[PBEsol] Y4Co3Cu in Pmm2 (remark: the magnetic order is undecided): max. atomic moment = 0.78 Bohr magnetons, magnetization = 0.00 T, spin polarization ratio at the Fermi energy (absolute value) = 0.00 %, energy of the lowest non-ferromagnetic order relative to the ferromagnetic state = -3 meV per magnetic atom
[r2SCAN] CuTbS₂ in P2₁/c, #14 (remark: 4f moments left out): net magnetization = 0.00 μ_B/atom
[r2SCAN, for the best-conducting or the mean polarisation] Zn₄Zr₅ in P6₃/mcm, #193 (remark: above a zero of ε1 at 0.30 eV that is too damped to count): energy ħω_pl of the lowest plasma resonance (highest-conductivity or mean polarisation) = 15.62 eV
[r2SCAN] ZnMgSi₂P₄ in I4̄, #82: 1/α at 30.4 nm (TDDFT) = 125.2 nm, 1/α at 58.4 nm (TDDFT) = 38.0 nm, reflectivity at 30.4 nm (TDDFT) = 0.15 %, reflectivity at 58.4 nm (TDDFT) = 5.9 %